First-principles data

PBEsol on HSE06 geometries predicts that W on Hf's site in monoclinic HfO2 (P21/c) (charge 0, spin 1, about C1 symmetry, nucleus: O with 1 W at 2.13 Å and 3 Hf at 2.14 to 2.25 Å, 2.13 Å from the atom with the most spin) has an isotropic ¹⁷O hyperfine coupling a of 0.03 MHz, an axial ¹⁷O hyperfine coupling b (A∥ = a + 2b) of -2.72 MHz, a quadrupole coupling eQVzz/h of ¹⁷O of -2.00 MHz and a net spin on the atom (in its Voronoi cell) of 0.064 electrons.

HSE06 hybrid DFT gives N on O's site next to a vacancy of Zn in InGaZnO4 (P2/m) (Ga and Zn ordered in rows, charge -2, spin 1/2, on the O site with 2 Ga and 2 Zn at a mean 2.03 Å, about Cs symmetry, nucleus: O with 1 Ga at 2.06 Å and 3 In at 2.18 to 2.20 Å, 2.79 Å from the atom with the most spin, mean of 2 alike) an isotropic ¹⁷O hyperfine coupling a of -8.96 MHz, an axial ¹⁷O hyperfine coupling b (A∥ = a + 2b) of -4.00 MHz, a quadrupole coupling eQVzz/h of ¹⁷O of -0.72 MHz, a field-gradient asymmetry η of 0.28, a net spin on the atom (in its Voronoi cell) of 0.021 electrons and a net s spin on the atom (in its PAW sphere) of 0.001 electrons.

DD-PBE0 on HSE06 geometries predicts that a missing silicon atom paired with a zirconium-for-silicon substitution (VSi–ZrSi) in α-quartz silica (charge -1, spin 1/2, about C1 symmetry, nucleus: O with 1 Si at 1.59 Å and 1 Zr at 2.10 Å, part of the defect, 2.66 Å from the atom with the most spin) has an isotropic ¹⁷O hyperfine coupling a of -6.61 MHz, an axial ¹⁷O hyperfine coupling b (A∥ = a + 2b) of -3.56 MHz, a quadrupole coupling eQVzz/h of ¹⁷O of -3.89 MHz and a net spin on the atom (in its Voronoi cell) of 0.017 electrons.

PBEsol on HSE06 geometries gives an oxygen–aluminum divacancy (VO–VAl) in theta-aluminum oxide (charge +1, spin 1, on the Al site with 4 O at a mean 1.77 Å and the O site with 3 Al at a mean 1.83 Å, about C1 symmetry, nucleus: O with 3 Al at 1.79 to 1.94 Å, 4.8 Å from the atom with the most spin) an isotropic ¹⁷O hyperfine coupling a of -14.6 MHz, an axial ¹⁷O hyperfine coupling b (A∥ = a + 2b) of -32.7 MHz, a quadrupole coupling eQVzz/h of ¹⁷O of -5.02 MHz and a net spin on the atom (in its Voronoi cell) of 0.413 electrons.

PBEsol on HSE06 geometries gives a tin-for-zinc substitution (SnZn) in zinc oxide (charge +1, spin 1/2, about C3v symmetry, nucleus: O with 4 Zn at 1.96 to 1.99 Å, 3.79 Å from the atom with the most spin, mean of 9 alike) (remark: probably depends on the cell's size) an isotropic ¹⁷O hyperfine coupling a of -16.2 MHz, an axial ¹⁷O hyperfine coupling b (A∥ = a + 2b) of -0.68 MHz, a quadrupole coupling eQVzz/h of ¹⁷O of -0.35 MHz and a net spin on the atom (in its Voronoi cell) of 0.009 electrons.